Computed values

With ωB97M-V//ωB97X-D3(BJ), we obtain for an intermediate complex in the ligand exchange NbHCl4 + BH3 → NbH2Cl3 + BH2Cl in the gas phase (singlet state, after bond formation but before bond cleavage) (remark: not checked against measurements) a relative enthalpy ΔH at 298 K (isolated reactants taken as zero) of -72.3 kJ mol⁻¹.
With r²SCAN-D4//ωB97X-D3(BJ), we obtain for the pre-reaction complex of the gas-phase protolysis RhCl2I + HI → RhClI2 + HCl (in the S = 1 spin state) (remark: not checked against measurements) a relative enthalpy ΔH at 298 K (isolated reactants taken as zero) of -49.9 kJ mol⁻¹.
With ωB97M-V//ωB97X-D3(BJ), we obtain for the product complex of the gas-phase protolysis Rh(C2H4)2(acac) + N2H4 → Rh(NH2NH)(C2H4)2 + Hacac (singlet; Hacac: acetylacetone (enol), acac: acetylacetonate) (remark: not checked against measurements) a relative enthalpy ΔH at 298 K (isolated reactants taken as zero) of 57.8 kJ mol⁻¹.
Calculations on the product complex of the gas-phase ligand exchange HfHF3 + SiH4 → HfH2F2 + SiH3F (singlet) with PW6B95-D3(BJ)//ωB97X-D3(BJ) (remark: not checked against measurements) yield a relative enthalpy ΔH at 298 K (isolated reactants taken as zero) of 69.2 kJ mol⁻¹.
Calculations on an intermediate of the gas-phase ligand exchange Sc(N(CH3)2)3 + BH3 → ScH(N(CH3)2)2 + BH2N(CH3)2 (singlet state, after bond formation but before bond cleavage) with r²SCAN-D4//ωB97X-D3(BJ) (remark: not checked against measurements) yield a relative enthalpy ΔH at 298 K (isolated reactants taken as zero) of -247.8 kJ mol⁻¹.
With r²SCAN-D4//ωB97X-D3(BJ), we obtain for the reactant complex of the gas-phase abstraction Mo((CH3)3CN)2Cl2 + CH3 → Mo((CH3)3CN)2Cl + CH3Cl (doublet state) (remark: not checked against measurements) a relative enthalpy ΔH at 298 K (isolated reactants taken as zero) of -5.0 kJ mol⁻¹.
With PW6B95-D3(BJ)//ωB97X-D3(BJ), we obtain for the reactant complex of the gas-phase protolysis MoO2(acac)2 + CH3OH → MoO2(CH3O)(acac) + Hacac (singlet; Hacac: acetylacetone (enol), acac: acetylacetonate) (remark: not checked against measurements) a relative enthalpy ΔH at 298 K (isolated reactants taken as zero) of -33.0 kJ mol⁻¹.
With PBE0-D3(BJ)//ωB97X-D3(BJ), we obtain for the product complex of the gas-phase protolysis YCp3 + HCOOH → Y(HCOO)Cp2 + CpH (singlet) (remark: not checked against measurements) a relative enthalpy ΔH at 298 K (isolated reactants taken as zero) of -105.7 kJ mol⁻¹.
With PBE0-D3(BJ)//ωB97X-D3(BJ), we obtain for the product complex of the gas-phase abstraction Al(CH3CH(CH3)O)(CH3)2 + NH2 → Al(CH3CH(CH2)O)(CH3)2 + NH3 (doublet) (remark: not checked against measurements) a relative enthalpy ΔH at 298 K (isolated reactants taken as zero) of -124.4 kJ mol⁻¹.
With r²SCAN-D4//ωB97X-D3(BJ), we obtain for the encounter complex for gas-phase conversion of TiH3Cl and SiH4 into TiH4 and SiH3Cl by ligand exchange (in the singlet electronic state) (remark: not checked against measurements) a relative enthalpy ΔH at 298 K (isolated reactants taken as zero) of -41.2 kJ mol⁻¹.
With r²SCAN-D4//ωB97X-D3(BJ), we obtain for an intermediate of the gas-phase ligand exchange ScBr3 + BCl3 → ScBr2Cl + BBrCl2 (singlet, with both the old and the new bonds) (remark: not checked against measurements) a relative enthalpy ΔH at 298 K (isolated reactants taken as zero) of -47.8 kJ mol⁻¹.
Calculations on the product complex of the gas-phase reaction Ru(cyclo[CHCHCHCHN])(EtCp) + Si(OH)3(Si(OH)3) → Ru(Si(OH)3)(EtCp) + Si(OH)3(cyclo[NCHCHCHCH]) (singlet; second reactant: a molecular model of an oxygen vacancy, which is an Si-Si bond; surface modeled: silica) with PW6B95-D3(BJ)//ωB97X-D3(BJ) (remark: not checked against measurements) yield a relative enthalpy ΔH at 298 K (isolated reactants taken as zero) of -75.3 kJ mol⁻¹.
Calculations on the encounter complex for gas-phase conversion of RuCl2(CO)3 and Al(CH3)3 into Ru(CH3)Cl(CO)3 and Al(CH3)2Cl by ligand exchange (in the singlet electronic state) with r²SCAN-D4//ωB97X-D3(BJ) (remark: not checked against measurements) yield a relative enthalpy ΔH at 298 K (isolated reactants taken as zero) of -47.8 kJ mol⁻¹.
With PBE0-D3(BJ)//ωB97X-D3(BJ), we obtain for an intermediate in the gas-phase oxidative addition of N2H4 to Ru(CH2CHCH2)2 to give Ru(CH2CHCH2)2(NH2)2 (singlet state, after bond formation but before bond cleavage) (remark: not checked against measurements) a relative enthalpy ΔH at 298 K (isolated reactants taken as zero) of -90.5 kJ mol⁻¹.
With PBE0-D3(BJ)//ωB97X-D3(BJ), we obtain for the reactant complex of the gas-phase addition Nb((CH3)3CN)(N(CH3)2)3 + CH3OH → Nb((CH3)3CNH)(N(CH3)2)3(CH3O) (in the singlet electronic state) (remark: not checked against measurements) a relative enthalpy ΔH at 298 K (isolated reactants taken as zero) of -28.9 kJ mol⁻¹.
With r²SCAN-D4//ωB97X-D3(BJ), we obtain for the reactant-side complex in the gas-phase protolytic ligand exchange IrF6 + (CH3)2NNH2 → Ir(CH3N(CH3)NH)F5 + HF (spin quartet) (remark: not checked against measurements; strong spin-orbit coupling is left out) a relative enthalpy ΔH at 298 K (isolated reactants taken as zero) of -176.7 kJ mol⁻¹.
Calculations on the product complex for the gas-phase ligand-exchange reaction Al(CH3)2Cl + BBr3 → Al(CH3)BrCl + BBr2CH3 (in the singlet electronic state) with PW6B95-D3(BJ)//ωB97X-D3(BJ) (remark: not checked against measurements) yield a relative enthalpy ΔH at 298 K (isolated reactants taken as zero) of -151.8 kJ mol⁻¹.
With PW6B95-D3(BJ)//ωB97X-D3(BJ), we obtain for the reactant-side complex (gas-phase insertion, IrCl3 + SiCl2 → Ir(SiCl3)Cl2) (in the S = 1 spin state) (remark: not checked against measurements; strong spin-orbit coupling is left out) a relative enthalpy ΔH at 298 K (isolated reactants taken as zero) of -205.1 kJ mol⁻¹.
Calculations on an intermediate in the gas-phase protonolysis reaction W(NH2)3Cl2 + NH3 → W(NH2)4Cl + HCl (doublet, whose only reacting bonds are the old H-N and the new W-N, off the path) with PW6B95-D3(BJ)//ωB97X-D3(BJ) (remark: not checked against measurements; strong spin-orbit coupling is left out) yield a relative enthalpy ΔH at 298 K (isolated reactants taken as zero) of 8.6 kJ mol⁻¹.
With r²SCAN-D4//ωB97X-D3(BJ), we obtain for the product complex of the gas-phase ligand exchange ReCl5 + SiH3N(CH3)2 → Re(N(CH3)2)Cl4 + SiH3Cl (in the S = 1 spin state) (remark: not checked against measurements; strong spin-orbit coupling is left out) a relative enthalpy ΔH at 298 K (isolated reactants taken as zero) of -115.2 kJ mol⁻¹.
With r²SCAN-D4//ωB97X-D3(BJ), we obtain for the reactant complex of the gas-phase abstraction CuCl + GeH3 → Cu + GeH3Cl (doublet state) (remark: not checked against measurements) a relative enthalpy ΔH at 298 K (isolated reactants taken as zero) of -163.9 kJ mol⁻¹.
Calculations on the reactant complex of the gas-phase reaction Ru(dmpd)2 + Si(OH)(NH2)3 → Ru(OSi(NH2)3)(dmpd) + Hdmpd (singlet; second reactant: a molecular model of a silanol on nitride; surface modeled: silicon nitride; Hdmpd: 2,4-dimethyl-1,3-pentadiene, dmpd: 2,4-dimethylpentadienyl) with r²SCAN-D4//ωB97X-D3(BJ) (remark: not checked against measurements) yield a relative enthalpy ΔH at 298 K (isolated reactants taken as zero) of -21.1 kJ mol⁻¹.
Calculations on the product complex of the gas-phase protolysis W((CH3)3CN)2(N(CH3)2)2 + HI → W((CH3)3CN)2(N(CH3)2)I + HN(CH3)2 (in the singlet electronic state) with PBE0-D3(BJ)//ωB97X-D3(BJ) (remark: not checked against measurements) yield a relative enthalpy ΔH at 298 K (isolated reactants taken as zero) of -132.2 kJ mol⁻¹.
Calculations on the product complex of the gas-phase silylation Cu(iPr-amd) + Si2Cl6 → Cu(SiCl3) + SiCl3N(C(CH3)(NCH(CH3)2))(CH(CH3)2) (singlet; iPr-amd: N,N'-diisopropylacetamidinate) with PW6B95-D3(BJ)//ωB97X-D3(BJ) (remark: not checked against measurements) yield a relative enthalpy ΔH at 298 K (isolated reactants taken as zero) of -243.9 kJ mol⁻¹.